Crystal & Symmetry & Theory & Largest longitudinal piezoelectric stress constant [C/m²] & Longitudinal piezoelectric d constant maximised over direction [pC/N] & Maximum piezoelectric strain constant in shear [pC/N] & Hydrostatic charge coefficient d$_h$ (absolute value) [pC/N] & Longitudinal g$_{max}$ [mV m/N] & Maximum thickness-mode electromechanical coupling coefficient k_t² [%] \\
\hline
Ag2NiGeS4 & P1 & r2SCAN and PBEsol+U & 0.37 & 9.8 & 19.4 & 1.3 & 79.2 & 1.2 \\